First-principles data

formula & symmetry & system & functional & average outward displacement of the defect's nearest neighbors [Å] & maximum atomic displacement in the host lattice [Å] \\
\hline
TiRuNiAl & F-43m & Al_Ru⁰, 32-atom cell & r²SCAN & 0.050 & 0.056 \\
Sc2Pd8Te & P4/mmm & Pd_Sc⁰, 33-atom cell & r²SCAN & -0.006 & 0.021 \\
HfCrAl6 & P4/mmm & v_Cr⁰, 32-atom cell & r²SCAN & 0.033 & 0.084 \\
Mg3CdZn3O7 & Cm & neutral Zn vacancy (site 2 of 3), 28-atom cell & r²SCAN & 0.296 & 0.365 \\
MgIr2O6 & P4_2/mnm & v_Ir⁰, 36-atom cell & r²SCAN & 0.165 & 0.383 \\
Ir2Cu3Al3 & P3m1 & v_Al⁰ (9-fold site), 32-atom cell & r²SCAN & -0.023 & 1.711 \\
HfPd5In4 & P4/mmm & Hf_Pd⁰ (site 2 of 3), 40-atom cell & r²SCAN & 0.045 & 0.164 \\
Ga4BAs4Sb & R3m & v_B⁰, 40-atom cell & r²SCAN & -0.511 & 0.511 \\